Calculated properties

compound & system & functional & remark & result \\
\hline
bare Mo(110) slab & C atom (bonded to 3 H and Pt, and to Mo of the surface) of intact adsorbed Pt(MeCp)Me3, adsorbed at a surface density of 0.89 × 10¹⁴ per cm² & r²SCAN ΔSCF on r²SCAN+rVV10 geometries & its lab check passed, but had no case like this; partly dissociated, with a bond stretched by over 18% & Fermi-referenced C 1s XPS binding energy calibrated to a single measured peak 283.71 eV \\
Ru(0001)-(2×2) with 0.25 ML of O in hcp sites & C atom (bonded to 2 H, C and Si) of intact adsorbed Si(nPr)Cl3, adsorbed at a surface density of 0.99 × 10¹⁴ per cm² & RPBE ΔSCF on r²SCAN+rVV10 geometries & its lab check passed, but had no case like this; at best metastable, as a reacted form is lower & Fermi-referenced C 1s XPS binding energy calibrated to a single measured peak 284.51 eV \\
gaseous butylphosphonic acid (BuPO3H2) & C atom (bonded to 2 H and 2 C; C-C 1.52 Å), isolated-molecule calculation & PBEsol ΔSCF on r²SCAN+rVV10 geometries & - & C 1s core ionization energy (vacuum-level reference, calibrated using one measured peak) 290.77 eV; ΔBE(C 1s) vs. gas-phase CH$_{4}$ (reference C bonded to 4 H) -0.07 eV \\
pristine MgO(100) & C atom (in C2H6N; bonded to 3 H and N; one of 2 alike) of the adsorbed product of the step SiMe3(NMe2) → SiMe3* + NMe2*, adsorbed at a surface density of 0.71 × 10¹⁴ per cm² & r²SCAN ΔSCF on r²SCAN+rVV10 geometries & its lab check passed, but had no case like this; the product may have lower forms & C 1s core-electron binding energy (CEBE) from the adsorbate-free substrate's vacuum level on a scale anchored to one measured line 288.93 eV \\
clean a-InGaZnO$_{4}$ slab & C atom (in C2H5; bonded to 3 H and C) of reacted ZnEt2 (split into C2H5Zn (on O) and C2H5 (on In)), adsorbed at a surface density of 0.86 × 10¹⁴ per cm² & r²SCAN ΔSCF on r²SCAN+rVV10 geometries & its lab check passed, but had no case like this; one small patch, and a learned potential made the glass; other products may be lower & C 1s core-electron binding energy (CEBE) from the adsorbate-free substrate's vacuum level on a scale anchored to one measured line 290.57 eV \\
amorphous Al$_{2}$O$_{3}$ bearing 7.2 OH groups per square nanometer & C atom (in C12H31N4W; bonded to 3 H and N; 0.9 Å above the adsorbate-free surface's top heavy atom) of reacted W(NtBu)2(NMe2)2 (turned into C12H31N4W (with H from the slab, on O)), adsorbed at a surface density of 0.45 × 10¹⁴ per cm² & r²SCAN ΔSCF on r²SCAN+rVV10 geometries & its lab check passed, but had no case like this; one small patch, and a learned potential made the glass; the surface is metastable, as it has a lower form; other products may be lower & C 1s core-electron binding energy (CEBE) from the adsorbate-free substrate's vacuum level on a scale anchored to one measured line 291.53 eV \\
trimethylsilylated α-cristobalite SiO$_{2}$(101) (2.4 OSiMe3/nm², 2.4 OH/nm²) & C atom (in C4H8O; bonded to H, O and C, and to C of the surface) of reacted butanal (turned into C5H11O (with CH3 from the slab, on Si)), adsorbed at a surface density of 0.61 × 10¹⁴ per cm² & PBEsol ΔSCF on r²SCAN+rVV10 geometries & its lab check passed, but had no case like this; one of several forms of this termination; other products may be lower & C 1s core-electron binding energy (CEBE) from the adsorbate-free substrate's vacuum level on a scale anchored to one measured line 291.08 eV \\
pristine RuAl(110) & C atom (bonded to 3 H and Si; one of 3 alike) of intact adsorbed SiMe3(OH), adsorbed at a surface density of 1.00 × 10¹⁴ per cm² & RPBE ΔSCF on r²SCAN+rVV10 geometries & its lab check passed, but had no case like this; the hole is probably overscreened in this small cell; a charge-transfer final state, so the main line may lie higher & Fermi-referenced C 1s XPS binding energy calibrated to a single measured peak 285.21 eV \\